{"formula": "kesterite Cu2MgSnSe4", "xc": "r2SCAN meta-GGA", "formation energy per atom [eV per atom]": -0.62}
{"formula": "monoclinic SrB4O7", "sg": "C2", "xc": "r2SCAN meta-GGA", "formation energy per atom [eV per atom]": -2.81, "measured": "SrB4O7 (orthorhombic, Pmn21): formation enthalpy = -3332.6 kJ/mol (298 K)"}
{"formula": "tetragonal BeAl2SiAs4", "sg": "I-42m", "xc": "r2SCAN meta-GGA", "formation energy per atom [eV per atom]": -0.43}
{"formula": "cubic Ti7MoN8", "sg": "P-43m", "xc": "r2SCAN meta-GGA", "formation energy per atom [eV per atom]": -1.73}
{"formula": "tetragonal PtGe3O8", "sg": "P-421m", "xc": "r2SCAN meta-GGA", "formation energy per atom [eV per atom]": -1.52}
{"formula": "B2AsPS6", "sg": "R3", "xc": "r²SCAN+rVV10", "formation energy per atom [eV per atom]": -0.32}
{"formula": "KPt3", "sg": "Pm-3m", "xc": "r2SCAN meta-GGA", "formation energy per atom [eV per atom]": 0.37}
{"formula": "hausmannite (Mn3O4)", "xc": "HSE06 hybrid DFT", "formation energy per atom [eV per atom]": -1.97, "measured": "formation enthalpy = -1378.8 kJ/mol (298 K)"}
{"formula": "triclinic TiNb2O7", "sg": "P-1", "xc": "r2SCAN meta-GGA", "formation energy per atom [eV per atom]": -3.01}
{"formula": "tetragonal W9PbAs2", "sg": "P4/mmm", "xc": "r2SCAN meta-GGA", "formation energy per atom [eV per atom]": 0.05}
{"formula": "orthorhombic ReCoB4", "sg": "Pmma", "xc": "DFT (PBEsol)", "formation energy per atom [eV per atom]": -0.28}
{"formula": "CaY3MgInSe8", "sg": "Pmc21", "xc": "r²SCAN+rVV10", "formation energy per atom [eV per atom]": -1.82}
{"formula": "hexagonal Ta4Bi2P3", "sg": "P63/mmc", "xc": "r²SCAN+D4", "formation energy per atom [eV per atom]": -0.59}
{"formula": "monoclinic Ag8Hg4Sn3MoTe8Se8", "sg": "C2", "xc": "r²SCAN+rVV10", "formation energy per atom [eV per atom]": -0.16}
{"formula": "trigonal Li24Zr15N28", "sg": "P3", "xc": "r²SCANh", "formation energy per atom [eV per atom]": -1.37}
{"formula": "trigonal MgZr2N3", "sg": "P-3m1", "xc": "r2SCAN meta-GGA", "formation energy per atom [eV per atom]": -1.71}